Computed values

crystal & space group & case & theory & result & measured \\
\hline
NiAs-type SbTi & - & - & r²SCAN & mass density 6.39 g/cm3; energy above the convex hull of competing phases -59 meV/atom; cohesive energy 4.18 eV atom⁻¹; D(E$_{F}$) 0.83 per eV per atom & - \\
orthorhombic FeMnW & Imma, #74 & - & r²SCAN & mass density 12.90 g/cm3; cohesive energy 5.13 eV atom⁻¹; D(E$_{F}$) 0.803 per eV per atom & - \\
tetragonal Ce$_{3}$Cr$_{2}$N$_{6}$ & I4/mmm, #139 & - & r²SCAN & mass density 7.36 g/cm3; energy above the convex hull of competing phases -21 meV/atom; cohesive energy 5.67 eV atom⁻¹; D(E$_{F}$) 0.57 per eV per atom & - \\
KAuSb & C2/m & no spin & r²SCAN & mass density 5.65 g/cm3; cohesive energy 2.75 eV atom⁻¹ & - \\
Na2SiO3 & Cmc21 & - & r²SCAN & mass density 2.65 g/cm3; cohesive energy 5.11 eV atom⁻¹ & density 2.614 g/cm³ \\
tetragonal F$_{6}$MnNaRb$_{2}$ & I4/mmm, #139 & - & GGA-PBE & mass density 3.75 g/cm3; energy above the convex hull of competing phases -13 meV/atom; cohesive energy 4.06 eV atom⁻¹ & - \\
orthorhombic EuMg$_{2}$Pd & Cmcm, #63 & - & r²SCAN & mass density 5.37 g/cm3; energy above the convex hull of competing phases -18 meV/atom; cohesive energy 2.91 eV atom⁻¹; D(E$_{F}$) 0.63 per eV per atom & - \\
orthorhombic CuLiO$_{4}$V & Imma, #74 & - & r2SCAN+U & mass density 4.34 g/cm3; energy above the convex hull of competing phases 0 meV/atom & - \\